First-principles data

| formula | case | method | remark | result |
|---|---|---|---|---|
| bare Ru(0001) | reaction MoO2Cl2 → MoOCl2* + O* at a full inhibitor layer of acetic acid (bound by AcOH → C2H3O2* + ½ H2; 7.6 per nm²), 1.57 nm² cell, gas at 10 Pa | transition-state theory on r2SCAN+rVV10 | not checked against measurements; the adsorbed precursor is ionized, so this holds only at about one per cell; the inhibitors move aside, over an unknown barrier; with estimated vibrations | log10 of the attempt frequency for reaction from the adsorbed state in s⁻¹ at 400 °C 12.3; log10 of the forward rate constant from the adsorbed state (s⁻¹) at 400 °C -4.9 |
| low-density a-InGaZnO4 (ρ = 5.53 g/cm³) | Ga atom (bonded to 4 O; 3.37 Å from the defect) at an O vacancy (charge 0; the missing O was bonded to 1 In, 2 Ga and 1 Zn; nearest metals Ga at 1.7 Å, Zn at 1.8 Å, In at 2.4 Å, Ga at 2.5 Å and Ga at 3.4 Å) | r2SCAN | such values missed their lab check; a learned potential made the glass; the sign means little, as η is near 1 | ⁷¹Ga quadrupole coupling C_Q (eQV_zz/h) -9.4 MHz; electric-field-gradient (EFG) asymmetry η 0.99 |
| baddeleyite-type hafnium oxide | Rh-for-Hf substitution, total magnetic moment 0 μB for q = -3 and 1 μB for q = -4, metastable configuration at q = -3 | DD-r2SCAN | a lower electronic state was found; one charge is never the lowest (negative U); such values missed their lab check | E_rel (q = -3, from the q = -4 geometry) 1.43 eV; Huang–Rhys factor for lattice relaxation after the charge-state change -4 → -3, evaluated in charge state -3 40; ħΩ (charge -3, -3/-4 configuration coordinate) 31 meV; E_rel (q = -4, from the q = -3 geometry) 1.55 eV; Huang–Rhys factor for lattice relaxation after the charge-state change -3 → -4, evaluated in charge state -4 51; ħΩ (charge -4, -3/-4 configuration coordinate) 27 meV |
| β-silicon nitride | C-Al pair (C_Si–Al_Si), charge -1, atom: Al with 4 N at 1.83 to 1.86 Å, part of the defect | HSE06 ΔSCF on r2SCAN geometries | such values missed their lab check, which had only other elements | Al 2p XPS chemical shift vs. Al on the Si site (q = -1) 0.14 eV |
| H_O (one H on an O site) in amorphous In-Ga-Zn oxide with In:Ga:Zn = 1:2:1 | Fermi level at the CBM, ½O2 and ½H2 as reference states, averaged over 7 sites with 1 In and 2 Ga as nearest neighbors | HSE06 | a learned potential made the glass; not checked against measurements | E_f (q = +1) 3.33 eV |
| Ru + Os system (two neutral atoms in free space) | energies in the center-of-mass system, classical scattering by the repulsive branch of the lowest state identified | scalar-relativistic ωB97M-V | not checked against measurements | momentum-transfer cross section at 100 eV 4.77 Å²; momentum-transfer cross section at 300 eV 3.28 Å²; momentum-transfer cross section at 1000 eV 1.98 Å²; momentum-transfer cross section at 3000 eV 1.12 Å² |
| Si(100)-(2×1) with H-Si-Si-H surface dimers (one H per dimer atom) | reaction Si-H* + Ru(C6H6)(chd) → Si-Ru(chd)(C6H6·H)* (Ru(C6H6)(chd) = (benzene)(1,3-cyclohexadiene)ruthenium), supercell area of 1.18 nm² | r2SCAN+rVV10 | not checked against measurements | final-state energy with products adsorbed, relative to reactants at infinite separation -0.61 eV |
| H interstitial in amorphous In-Ga-Zn-O (In:Ga:Zn = 4:1:1) | sample #4, 174 atoms | r2SCAN | a learned potential made the glass; not checked against measurements; the RPA puts such levels lower in energy | thermodynamic transition level (+1/-1) below E_C (most favorable site per charge state, only hydride configurations at q = -1) -1.30 eV |
| B solute at the Σ9(221)[1-10] STGB in fcc Ir | most favorable interstitial site, 1 solute per 0.89 nm² of boundary | r2SCAN | this method missed its lab check | E_seg relative to an interstitial site in bulk Ir (negative if bound) -1.74 eV |
| amorphous In-Ga-Zn-O (In:Ga:Zn = 1:3:6) | O atom (bonded to 1 Ga and 2 Zn; 3.41 Å from the defect) at interstitial H (charge -1; as H on metal; nearest metals Zn at 1.6 Å, Zn at 1.6 Å, In at 2.7 Å, Zn at 3.1 Å and Zn at 3.2 Å) | r2SCAN | not checked against measurements; a learned potential made the glass; usually not the lowest form at this charge; includes a lasting rearrangement of the glass; without the cell's charged background, about 0.2 eV higher per unit of positive charge; with the core hole its sign may differ | initial-state ΔBE(O 1s) vs. the O mean in the defect-free film -0.32 eV; O 1s binding energy shift in the initial-state approximation, relative to the same atom without the defect -0.07 eV |
| In on Ge's site in free-standing monolayer GeSe (puckered) | - | dielectric-dependent range-separated hybrid r2SCAN | - | upper limit of the stable charge-state range 1 e; minimum stable charge state -1 e |
| gaseous GaMeF⁻ | anion of: fluoro(methyl)gallium | ωB97M-V//ωB97X-D3(BJ) | - | multiplicity of the most stable spin state 1 |
| bixbyite indium oxide | O-H pair (O_i–H_i), charge 0, spin 1/2, about C1 symmetry, nucleus: In with 6 O at 2.13 to 2.21 Å, 2.13 Å from the atom with the most spin | HSE06 | this charge is never the stable one; the isotropic part lacks core polarization | ¹¹⁵In hyperfine A-tensor eigenvalue with the smallest absolute value -128 MHz; indium-115 hyperfine tensor eigenvalue with the second-largest absolute value -132 MHz; largest-magnitude principal value of the ¹¹⁵In hyperfine tensor -134 MHz |
| elementary step NH2* + O* → NH* + OH* on Al/Ir-terminated IrAl(110) | - | optB88-vdW//rev-vdW-DF2 | not checked against measurements | ΔE_rxn (species adsorbed separately) 0.22 eV |
| amorphous SiO2 surface bearing 4.1 OH per square nanometre | etch step (*O)3Si(OH) + HF(g) + HF(g) → (*O)2SiF(OH) + *OH + HF(g) (HF breaking the Si-O back bond, with a second HF as the proton's relay), one Si at the site coordinated before the step to O at 1.59, 1.61, 1.64 and 1.65 Å, 1.45 nm² simulation cell | r2SCAN+rVV10 | one patch of a glass that a learned potential made; one site of one small amorphous model; the saddle covers only part of the step; the surface is metastable, as it has a lower form | interatomic Si-F distance in the activated complex (bond made by the reaction) 2.03 Å; interatomic F-H distance in the activated complex (bond made by the reaction) 1.14 Å; interatomic O-H distance in the activated complex (bond made by the reaction) 1.17 Å; r‡(F-H), shorter of two cleaved bonds 1.14 Å; F-H interatomic distance at the saddle point, longer of two bonds the reaction breaks 1.18 Å; interatomic Si-O distance in the activated complex (bond cleaved by the reaction) 1.72 Å |
| Mo(110)-(2×1) with 0.5 ML of O in threefold hollow sites | surface Mo atom (bonded to O and 10 Mo, and to N of the adsorbate; 1.1 Å below the adsorbate-free surface's top heavy atom; one of 2 alike) beside intact adsorbed N2H4, areal coverage of 0.89 per square nanometer | r2SCAN on r2SCAN+rVV10 geometries | - | ground-state QTAIM charge of Mo 0.45 e; net Bader charge of the core-ionized molybdenum atom, core-hole charge included 0.01 e; full span of initial-state Mo 3d5/2 XPS shifts within the set of like atoms (highest − lowest) 0.09 eV |
| F on O's site in amorphous In-Ga oxide (In:Ga = 2:1) | - | DD-PBE0 | a learned potential made the glass; not checked against measurements; some of its traps are shallow in r2SCAN, and may ionise in a larger cell | site-to-site standard deviation of the +1/-1 thermodynamic transition level 0.36 eV |
| wurtzite AlN with La on 16.7% of the cation sites | (0001) film at -1% biaxial strain, one quasi-random Al40La8N48 cell, single domain | r2SCAN | the same calculation in r2SCAN+rVV10 missed its lab check | d33,f along the film normal 2.99 pm/V |
| the gas-phase dissociation HfCp2Cl2⁻ → HfCpCl2 + Cp⁻ | - | ωB97M-V//ωB97X-D3(BJ) | not checked against measurements | 0 K dissociation energy 2.82 eV |
| H interstitial near the amorphous HfO2/amorphous SiO2 interface | 3.8 Å deep in the amorphous HfO2 measured from interface #1, number of bonds: 1 to O for charge +1 e, 3 to Hf for charge -1 e | r2SCAN | one site in one model; one charge is only metastable; the same calculation in HSE06 missed its lab check | thermodynamic transition level ε(+1/0) relative to the valence band maximum of amorphous HfO2 5.08 eV |
| amorphous In-Ga-Zn-O (In:Ga:Zn = 5:1:6) | O atom (bonded to 2 In and 1 Ga at 1.86 to 2.22 Å), defect-free, melt-quenched sample 1 | HSE06 on r2SCAN geometries | such values missed their lab check; a learned potential made the glass | C_Q(¹⁷O) 3.92 MHz |
| gaseous 2-dimethylaminoethanol (Hdmae) | N atom (bonded to 3 C), gas phase, single molecule | r2SCAN on r2SCAN+rVV10 geometries | - | ground-state QTAIM charge of N -1.14 e; net Bader charge of the core-ionized nitrogen atom, core-hole charge included -1.14 e |
| substitutional W at a lattice site 0.7 Å below the stepped Rh(211) surface | - | BEEF-vdW on rescaled rev-vdW-DF2 geometries | the same calculation in rev-vdW-DF2 missed its lab check on pure metals | formation energy of substitutional W on the Rh site (referenced to the elemental solids) -0.60 eV; energy of segregation from the corresponding site 4.5 Å deep to this site (negative if favorable) 0.26 eV |
| C dangling bond with three Si back bonds near the interface of SiO2 on 4H-SiC{0001} polar faces | 0.8 Å into the 4H-SiC from interface 2, the C face, (000-1), of 4H-SiC against SiO2, total charge 0, reaction: C-H + HCl → C-Cl + H2 | r2SCAN+rVV10 + transition-state theory with a kT/h prefactor | one path at one site in one model; not checked against measurements | base-10 logarithm of the zero-point-corrected forward rate in s⁻¹ at 125 °C -63.4; base-10 logarithm of the zero-point-corrected forward rate in s⁻¹ at 400 °C -32.0; log10(k_rev/s⁻¹) with zero-point energy correction at 125 °C -35.9; log10(k_rev/s⁻¹) with zero-point energy correction at 400 °C -15.7 |